With DFT-HSE06, we obtain for H interstitial near the amorphous HfO2/amorphous Al2O3 interface (within amorphous Al2O3, 1.0 Å off interface 1, attached to 1 O in charge state q = +1, to 1 Al and 1 Hf in charge state q = -1) (remark: one site in one model; the H stays a proton, with its electrons on the stack's own atoms) a net spin moment (charge state 0) of 1 μB, a length of the H atom's shortest bond, to O (charge state 0) of 0.998 Å, an intrinsic atomic orbital (IAO) charge of the H atom (charge state 0) of 0.37 e and a largest Hirshfeld spin of one atom, on Hf (charge state 0) of 0.35 μB. Calculations on a single H2 molecule on freestanding single-layer 1H-MoS2 with a V_MoS6 vacancy complex (one Mo and all six neighbouring S removed) (saddle-point configuration for penetration) with HSE06-D3(BJ) on r2SCAN+rVV10 geometries (remark: the gas bonds to the opening on its way, and may stay there; the molecule splits and forms again on the way; the molecule can also react with the sheet) yield a net spin moment of 6 μB and a calculated gap between the filled and empty levels at Γ (in a periodic sheet of 74 atoms) of 0.71 eV. Calculations on (V_O + N) near the interface of amorphous SiO2 with overlying monoclinic HfO2(001) (within monoclinic HfO2, 0.5 Å away from interface no. 2) with DFT-HSE06 (remark: one site in one model) yield a net spin moment (charge state +2) of 1 μB, a length of the N atom's shortest bond, to Si (charge state +2) of 1.724 Å, an intrinsic atomic orbital (IAO) charge of the N atom (charge state +2) of -0.75 e and a largest Hirshfeld spin of one atom, on N (charge state +2) of 0.73 μB. Calculations on O interstitial near the amorphous ZrO2/amorphous SiO2 interface (0.4 Å from interface 1 on the a-ZrO2 side, q = +2: 1 O + 1 Zr neighbours, q = -2: 1 Si + 1 Zr neighbours) with DFT-HSE06 (remark: one site in one model) yield a net spin moment (charge state +1) of 1 μB, a length of the O atom's shortest bond, to O (charge state +1) of 1.301 Å, an intrinsic atomic orbital (IAO) charge of the O atom (charge state +1) of -0.14 e and a largest Hirshfeld spin of one atom, on O (charge state +1) of 0.53 μB. With DFT-HSE06, we obtain for an O vacancy with added H near the interface of amorphous La2O3 on amorphous SiO2 (0.5 Å into the amorphous La2O3 from interface 1) (remark: one site in one model) a net spin moment (charge state +1) of 0.00 μB, a length of the H atom's shortest bond, to Si (charge state +1) of 1.486 Å and an intrinsic atomic orbital (IAO) charge of the H atom (charge state +1) of -0.23 e. With DFT-HSE06, we obtain for the S_Si–H complex near the Si(001)/Si3N4 interface (distance from interface 1 into the Si: 3.3 Å) (remark: one site in one model) a net spin moment (charge state +2) of 1 μB and a largest Hirshfeld spin of one atom, on Si (charge state +2) of 0.38 μB. With DFT-HSE06, we obtain for C_i near SiO2/4H-SiC on the polar (0001) and (0001̄) faces (model 3) (3.6 Å into the 4H-SiC from interface 2, the C face, (000-1), of 4H-SiC against SiO2, bonded to 1 C + 3 Si at charge +2, bonded to 1 C + 3 Si at charge -2) (remark: one site in one model) a net spin moment (charge state +2) of 0.00 μB, a length of the C atom's shortest bond, to C (charge state +2) of 1.245 Å and an intrinsic atomic orbital (IAO) charge of the C atom (charge state +2) of -0.55 e. Calculations on an O vacancy near the interface of amorphous ZrO2 on amorphous Al2O3 (2.0 Å into the amorphous ZrO2 from interface 1, at a site bonded to 3 Zr) with DFT-HSE06 (remark: one site in one model) yield a net spin moment (charge state -1) of 1 μB, a shortest distance across the vacancy, Zr-Zr (charge state -1) of 3.23 Å and a largest Hirshfeld spin of one atom, on Zr (charge state -1) of 0.36 μB. Calculations on one O2 molecule on a freestanding single h-BN layer with a 10-atom fused double-ring pore whose 8 rim atoms are each mono-H-terminated (physisorption well, upper side, with the relaxed defect's faces distinguishable and one taken as upper) with HSE06-D3(BJ) on r2SCAN+rVV10 geometries (remark: the molecule can also react with the sheet) yield a net spin moment of 2 μB and a calculated gap between the filled and empty levels at Γ (in a periodic sheet of 94 atoms) of 2.78 eV. Calculations on a regular Si-Si bond with added 2 H near the interface of SiO2 on Si0.5Ge0.5(001) strained to Si (1.6 Å into the Si0.5Ge0.5 from interface 1) with DFT-HSE06 (remark: one site in one model; the passivant doesn't stay bonded at the defect; its depth differs with its charge) yield a net spin moment (charge state +2) of 0.00 μB. With DFT-HSE06, we obtain for a V_O–2H complex near the o-Hf0.5Zr0.5O2(100)/a-SiO2 interface (orthorhombic Hf0.5Zr0.5O2 side, distance to interface 1 = 5.9 Å) (remark: one site in one model; the passivant doesn't stay bonded at the defect) a net spin moment (charge state +3) of 1 μB and a largest Hirshfeld spin of one atom, on Zr (charge state +3) of 0.29 μB. With DFT-HSE06, we obtain for an O vacancy near the interface of amorphous SiO2 on β-Ga2O3(010) (0.4 Å into the amorphous SiO2 from interface 1, at a site bonded to 2 Ga + 1 Si) (remark: one site in one model) a net spin moment (charge state +2) of 0.00 μB and a shortest distance across the vacancy, Ga-Ga (charge state +2) of 3.24 Å.